Calculated properties

Formula, Space group, Case, Method, Remark, Substitution energy E_sub [eV]
LaInOSe2, Aem2, "Y substituting for La, 1 in 8", hybrid DFT (HSE06), -, 0.3
Cu2ZnSnS4, I-4, "Ag substituting for Sn, 1 in 4", PET-MAD-S 1.6 (machine-learned potential), -, 1.8
IrMoV2, #225, "tin-on-vanadium substitution, on 1 of 16 sublattice sites", DFT (r2SCAN), -, 0.9
WMoSi2, P4mm, "Ta substituting for Mo, 1 in 8", MACE-MPA-0 (machine-learned potential), -, 0.1
2H-WS2, P63/mmc, "C substituting for S, 1 in 16", HSE06+D3(BJ), -, 4.4
InPO4, #141, "tin-on-indium substitution, on 1 of 6 sublattice sites", DFT (r2SCAN), -, 2.1
In2La6C, #225, "cadmium-on-indium substitution, on 1 of 8 sublattice sites", r2SCAN+rVV10, -, 1.0
BaLaTe2, P4/mmm, "S substituting for Te (next to 4 Ba and 2 La), 1 in 16", DFT (r2SCAN), -, -0.6
Rb2CuTaSe4, P-1, "Cd substituting for Cu, 1 in 4", N12, doubtful: it includes the strain energy of another functional's geometry, 1.4
RbAuZnS2, C2/m, "Se substituting for S, 1 in 12", r2SCAN+D3(BJ)-ATM, -, 0.3
MgPd7As2Te2, I4/mmm, "P substituting for As, 1 in 4", hybrid DFT (HSE06), -, -0.2
WGe2, #139, "zirconium-on-tungsten substitution, on 1 of 9 sublattice sites", PET-MAD-S 1.6 (machine-learned potential), -, -1.1